crystal, case, theory, remark, ΔE_r for forming the adsorbed products from the non-interacting reactants [eV]
bare Ru(0001), "reaction Ru(tmm)(CO)3 → C7H5O3Ru* + H* (by C-H scission; Ru(tmm)(CO)3 = tricarbonyl(trimethylenemethane)ruthenium) at a full inhibitor layer of methanethiol (bound by MeSH → CH3S* + ½ H2; 6.3 per nm²), 1.57 nm² cell", rev-vdW-DF2//r2SCAN+rVV10, "not checked against measurements; the inhibitors move aside, over an unknown barrier", 1.12